DFT results

Task: estimate the r2SCAN+rVV10 result for Hf substituting for Zr at the 180° domain wall on (010) in ferroelectric orthorhombic (Pca2_1) ZrO2 (with the tetragonal pattern kept and the polar layers in register, charge 0, defect at (0, 0, 0) of the non-polar parent's cell, one defect per 54 Å² of wall).
Answer: d_min(Hf) at the lowest-energy domain-wall site 2.02 Å, q_Bader(Hf) at the most stable domain-wall site 2.73 e, distance from Hf to its nearest bonded neighbor in the preferred domain 2.03 Å and Bader charge on Hf in the energetically favoured domain 2.73 e

Q: What does r2SCAN+rVV10 give for Hf in place of Zr at the 180° domain wall on (100) in polar orthorhombic (Pca21) Hf0.5Zr0.5O2 (with the tetragonal pattern reversed and the polar layers in register, cations ordered in planes that alternate along c, charge 0, defect at (0.5, 0, 0.5) of the non-polar parent's cell, one defect per 51 Å² of wall)?
A: The d_min(Hf) at the lowest-energy domain-wall site is 2.03 Å, the q_Bader(Hf) at the most stable domain-wall site is 2.74 e, the distance from Hf to its nearest bonded neighbor in the preferred domain is 2.03 Å and the Bader charge on Hf in the energetically favoured domain is 2.73 e.

Task: estimate the r2SCAN+rVV10 result for Hf_Al at the 180° domain wall parallel to (10-10) in hexagonal wurtzite AlN (the zigzag inversion boundary IDB*, at +2% biaxial strain across the polar axis, charge +1, one defect per 93 Å² of wall).
Answer: d_min(Hf) at the lowest-energy domain-wall site 2.03 Å, q_Bader(Hf) at the most stable domain-wall site 2.37 e, distance from Hf to its nearest bonded neighbor in the preferred domain 2.03 Å and Bader charge on Hf in the energetically favoured domain 2.35 e